First-principles data

r2SCAN predicts that Ba8Zn2Ga (C2/m) has an electrons per atom (filled shells, Ga 4p) of 3.4 and a band centre from the Fermi level (filled shells, Ga 4p) of -0.85 eV.

r2SCAN+rVV10 predicts that C9H18N4O5 (P21) has an electrons per atom (filled shells, N 2p) of 3.7 and a band centre from the valence band top (filled shells, N 2p) of -5.85 eV.

r2SCAN+U gives Na2Ni(SO4)2·4H2O (P21/c) an electrons per atom (filled shells, Ni 3d) of 8.2, a band centre from the valence band top (filled shells, Ni 3d) of -2.00 eV, an electrons per atom (filled shells, H 1s) of 0.4, a band centre from the valence band top (filled shells, H 1s) of -7.13 eV, an electrons per atom (filled shells, S 3p) of 1.2 and a band centre from the valence band top (filled shells, S 3p) of -5.94 eV.

r2SCAN+rVV10 predicts that P3N3Cl3F3 (Cmc21) has an electrons per atom (filled shells, F 2p) of 5.5 and a band centre from the valence band top (filled shells, F 2p) of -5.40 eV.

r2SCAN+rVV10 gives CsRb2YBr6 (P21/c) an electrons per atom (filled shells, Cs 5p) of 6.0, a band centre from the valence band top (filled shells, Cs 5p) of -6.50 eV, an electrons per atom (filled shells, Rb 4p) of 6.0, a band centre from the valence band top (filled shells, Rb 4p) of -9.00 eV, an electrons per atom (filled shells, Y 4d) of 1.7 and an electrons per atom (filled shells, Br 4p) of 5.6.

r2SCAN+rVV10 predicts that CrPSe3S (C2/m) has an electrons per atom (filled shells, Cr 3d) of 4.7, a band centre from the valence band top (filled shells, Cr 3d) of -2.32 eV, an electrons per atom (filled shells, P 3p) of 2.9, an electrons per atom (filled shells, Se 4p) of 4.4, a band centre from the valence band top (filled shells, Se 4p) of -2.77 eV and an electrons per atom (filled shells, S 3p) of 4.4.

r2SCAN gives Cs2TlYF6 (Fm-3m) an electrons per atom (filled shells, Y 4d) of 1.1, a band centre from the valence band top (filled shells, Y 4d) of -3.34 eV, an electrons per atom (filled shells, F 2p) of 5.7 and a band centre from the valence band top (filled shells, F 2p) of -2.77 eV.

r2SCAN gives CoNi2 (Cmcm) an electrons per atom (filled shells, Co 3d) of 7.7, a band centre from the Fermi level (filled shells, Co 3d) of -3.07 eV, an electrons per atom (filled shells, Ni 3d) of 8.8 and a band centre from the Fermi level (filled shells, Ni 3d) of -2.46 eV.

r2SCAN gives CsHF3 (P21/c) an electrons per atom (filled shells, Cs 5p) of 6.0, a band centre from the valence band top (filled shells, Cs 5p) of -4.10 eV, an electrons per atom (filled shells, H 1s) of 0.3, a band centre from the valence band top (filled shells, H 1s) of -4.79 eV, an electrons per atom (filled shells, F 2p) of 5.5 and a band centre from the valence band top (filled shells, F 2p) of -1.60 eV.

r2SCAN predicts that SrCaPd2As2 (P-3m1) has an electrons per atom (filled shells, Pd 4d) of 9.4, a band centre from the Fermi level (filled shells, Pd 4d) of -2.87 eV, an electrons per atom (filled shells, As 4s) of 1.7, a band centre from the Fermi level (filled shells, As 4s) of -10.85 eV, an electrons per atom (filled shells, As 4p) of 4.2 and a band centre from the Fermi level (filled shells, As 4p) of -2.57 eV.

r2SCAN predicts that Rh3Zn3Sb (R-3m) has an electrons per atom (filled shells, Rh 4d) of 8.7, a band centre from the Fermi level (filled shells, Rh 4d) of -2.87 eV, an electrons per atom (filled shells, Zn 3d) of 10, a band centre from the Fermi level (filled shells, Zn 3d) of -7.52 eV, an electrons per atom (filled shells, Sb 5s) of 1.5 and a band centre from the Fermi level (filled shells, Sb 5s) of -11.00 eV.

r2SCAN+rVV10 gives CsZnAsTe3 (P21/m) an electrons per atom (filled shells, As 4p) of 2.9, a band centre from the valence band top (filled shells, As 4p) of -3.68 eV, an electrons per atom (filled shells, Te 5s) of 1.9, a band centre from the valence band top (filled shells, Te 5s) of -10.46 eV, an electrons per atom (filled shells, Te 5p) of 4.6 and a band centre from the valence band top (filled shells, Te 5p) of -1.87 eV.

r2SCAN gives Rb3Li2AuF9 (P-3m1) an electrons per atom (filled shells, Rb 4p) of 6.0, a band centre from the valence band top (filled shells, Rb 4p) of -8.10 eV, an electrons per atom (filled shells, Au 5d) of 8.3, a band centre from the valence band top (filled shells, Au 5d) of -5.20 eV, an electrons per atom (filled shells, F 2p) of 5.7 and a band centre from the valence band top (filled shells, F 2p) of -2.72 eV.

r2SCAN+rVV10 predicts that C12H16O2 (P21/c) has an electrons per atom (filled shells, C 2p) of 2.8, a band centre from the valence band top (filled shells, C 2p) of -4.71 eV, an electrons per atom (filled shells, H 1s) of 0.7, a band centre from the valence band top (filled shells, H 1s) of -4.98 eV, an electrons per atom (filled shells, O 2p) of 4.6 and a band centre from the valence band top (filled shells, O 2p) of -3.34 eV.

r2SCAN gives YbTcSi2O7 (C2) an electrons per atom (filled shells, Yb 5d) of 0.9, a band centre from the valence band top (filled shells, Yb 5d) of -6.10 eV, an electrons per atom (filled shells, Yb 4f) of 13.5, a band centre from the valence band top (filled shells, Yb 4f) of -0.93 eV, an electrons per atom (filled shells, Tc 4d) of 5.0 and a band centre from the valence band top (filled shells, Tc 4d) of -3.89 eV.

r2SCAN gives MgAg3Ga (P21/c) an electrons per atom (filled shells, Ag 4d) of 9.8, a band centre from the Fermi level (filled shells, Ag 4d) of -5.20 eV, an electrons per atom (filled shells, Ga 4s) of 1.5, a band centre from the Fermi level (filled shells, Ga 4s) of -6.24 eV, an electrons per atom (filled shells, Ga 4p) of 2.8 and a band centre from the Fermi level (filled shells, Ga 4p) of -3.25 eV.

r2SCAN predicts that Zr2As2TeS (Imm2) has an electrons per atom (filled shells, Zr 4d) of 2.9, an electrons per atom (filled shells, As 4s) of 1.6, a band centre from the Fermi level (filled shells, As 4s) of -10.71 eV, an electrons per atom (filled shells, As 4p) of 3.5, a band centre from the Fermi level (filled shells, As 4p) of -2.80 eV and an electrons per atom (filled shells, Te 5s) of 1.7.

r2SCAN gives MgZr2Ge2 (P4/mbm) an electrons per atom (filled shells, Zr 4d) of 3.3, a band centre from the Fermi level (filled shells, Zr 4d) of -2.13 eV, an electrons per atom (filled shells, Ge 4s) of 1.4, a band centre from the Fermi level (filled shells, Ge 4s) of -9.10 eV, an electrons per atom (filled shells, Ge 4p) of 3.2 and a band centre from the Fermi level (filled shells, Ge 4p) of -3.04 eV.

r2SCAN predicts that TiZnInGa (Pmmm) has an electrons per atom (filled shells, In 5p) of 2.5, a band centre from the Fermi level (filled shells, In 5p) of -4.19 eV, an electrons per atom (filled shells, Ga 4s) of 1.2, a band centre from the Fermi level (filled shells, Ga 4s) of -6.97 eV, an electrons per atom (filled shells, Ga 4p) of 2.6 and a band centre from the Fermi level (filled shells, Ga 4p) of -3.82 eV.

r2SCAN predicts that Ti2VGa2 (P4/mbm) has an electrons per atom (filled shells, Ga 4p) of 2.6 and a band centre from the Fermi level (filled shells, Ga 4p) of -2.71 eV.

r2SCAN predicts that Rb4Ag3F10 (I4/mmm) has an electrons per atom (filled shells, Rb 4p) of 6.0, a band centre from the Fermi level (filled shells, Rb 4p) of -9.34 eV, an electrons per atom (filled shells, Ag 4d) of 9.4, a band centre from the Fermi level (filled shells, Ag 4d) of -2.90 eV, an electrons per atom (filled shells, F 2p) of 5.7 and a band centre from the Fermi level (filled shells, F 2p) of -3.60 eV.

r2SCAN+rVV10 predicts that PtIrTe6 (R-3) has an electrons per atom (filled shells, Pt 5d) of 8.8, a band centre from the Fermi level (filled shells, Pt 5d) of -4.37 eV, an electrons per atom (filled shells, Ir 5d) of 8.0, a band centre from the Fermi level (filled shells, Ir 5d) of -3.43 eV, an electrons per atom (filled shells, Te 5s) of 1.9 and a band centre from the Fermi level (filled shells, Te 5s) of -11.78 eV.

r2SCAN gives DyMnGa (P-62m) an electrons per atom (filled shells, Ga 4p) of 2.8 and a band centre from the Fermi level (filled shells, Ga 4p) of -1.91 eV.

r2SCAN+rVV10 predicts that CsIClF (R3m) has an electrons per atom (filled shells, F 2p) of 5.6 and a band centre from the valence band top (filled shells, F 2p) of -3.46 eV.

r2SCAN predicts that Ba3LaAl2O8 (P2/c) has an electrons per atom (filled shells, Al 3p) of 0.7, a band centre from the valence band top (filled shells, Al 3p) of -2.24 eV, an electrons per atom (filled shells, O 2p) of 5.1 and a band centre from the valence band top (filled shells, O 2p) of -1.30 eV.

r2SCAN+U gives MnGaF5 (Immm) an electrons per atom (filled shells, F 2p) of 5.6 and a band centre from the valence band top (filled shells, F 2p) of -4.10 eV.

r2SCAN+rVV10 predicts that Ba2CePaP4 (P2/m) has an electrons per atom (filled shells, Ba 5p) of 6.0, a band centre from the Fermi level (filled shells, Ba 5p) of -13.44 eV, an electrons per atom (filled shells, Ce 5d) of 2.0, an electrons per atom (filled shells, Ce 4f) of 1.1, a band centre from the Fermi level (filled shells, Ce 4f) of -0.33 eV and an electrons per atom (filled shells, Pa 6d) of 2.9.

r2SCAN predicts that Rb2Nd(NO3)5·4H2O (Cc) has an electrons per atom (filled shells, H 1s) of 0.4, a band centre from the valence band top (filled shells, H 1s) of -6.42 eV, an electrons per atom (filled shells, O 2p) of 4.6 and a band centre from the valence band top (filled shells, O 2p) of -2.99 eV.

r2SCAN+U gives spinel ZnCr2O4 an electrons per atom (filled shells, Zn 3d) of 9.9, a band centre from the valence band top (filled shells, Zn 3d) of -5.17 eV, an electrons per atom (filled shells, Cr 3d) of 4.1, a band centre from the valence band top (filled shells, Cr 3d) of -2.21 eV, an electrons per atom (filled shells, O 2p) of 5.1 and a band centre from the valence band top (filled shells, O 2p) of -3.81 eV.

r2SCAN gives ZrFeIr4Zn2 (P4/mmm) an electrons per atom (filled shells, Zn 3d) of 10 and a band centre from the Fermi level (filled shells, Zn 3d) of -7.08 eV.

r2SCAN+rVV10 predicts that Ag5MnCl12 (C2/m) has an electrons per atom (filled shells, Ag 4d) of 9.7, a band centre from the Fermi level (filled shells, Ag 4d) of -2.74 eV, an electrons per atom (filled shells, Mn 3d) of 5.1, a band centre from the Fermi level (filled shells, Mn 3d) of -4.13 eV, an electrons per atom (filled shells, Cl 3p) of 5.4 and a band centre from the Fermi level (filled shells, Cl 3p) of -2.85 eV.

r2SCAN gives Hf2Rh3Pd3 (Pmmm) an electrons per atom (filled shells, Hf 5d) of 2.8, a band centre from the Fermi level (filled shells, Hf 5d) of -2.95 eV, an electrons per atom (filled shells, Rh 4d) of 8.3, a band centre from the Fermi level (filled shells, Rh 4d) of -2.39 eV, an electrons per atom (filled shells, Pd 4d) of 9.2 and a band centre from the Fermi level (filled shells, Pd 4d) of -3.34 eV.